Simulation summary

When the tin titanium sulfide SnTiS4 (P3m1) is calculated with LDA, the computed band gap is 0.25 eV. We ran GFN1-xTB (tight binding) on C (Fd-3m) (under biaxial strain of +2% in the (001) plane, other dimensions fixed) and found that its lowest optical phonon at the zone centre (negative if imaginary) is 1266 cm⁻¹. We ran SevenNet-0 (machine-learned potential) on the strontium calcium oxide Sr2CaO3 (P-3m1) (under biaxial strain of +2.4% in the (0001) plane, other dimensions fixed) (remark: without LO-TO splitting) and found that its highest zone-center phonon is 398 cm-1. We ran PBEsol on ordered Mg0.2Zn0.8S0.8Se0.2 (R3m) (+4.5% [0001] uniaxial strain) (remark: doubtful: the cell isn't fully relaxed) and found that its electron effective mass is 0.15 m_e. We ran PBE on a sheet of PtSe2 (remark: without LO-TO splitting) and found that its highest zone-center phonon is 223 cm-1. We ran PBE on ordered Sc0.4In0.4Al0.2N (Imm2) (remark: doubtful) and found that its hole mass (harmonic mean over directions) is 0.439 m_e. We ran PBEsol on TiSiN2O (Cc) ((001) plane strained biaxially by -1.2%) (remark: without LO-TO splitting) and found that its highest zone-center phonon is 962 cm-1. When ordered In0.5Ga0.5S0.125Se0.875 (P3m1) ((0001) plane strained biaxially by -0.75%) is calculated with HSE06@PBE, the computed band gap is 1.35 eV. When the zinc telluride ZnTe (P6_3mc) is calculated with LDA, the computed smallest direct gap is 1.354 eV. As measured, ZnTe (cubic, F-43m) has a band gap of 2.26 eV (300 K). When Mn2BiP2 (P63/mmc) is calculated with rev-vdW-DF2, the magnetic moment is 0.89 μB/atom. We ran PBE on the magnesium cadmium tin sulfide Mg2CdSn2S5 (I4/mmm) and found that its density of states within about 0.2 eV of the Fermi level is 0.148 states/eV per atom. When L12 Ni3Ge is calculated with PET-OMat-S (machine-learned potential), the volume is 11.4 Å³/atom.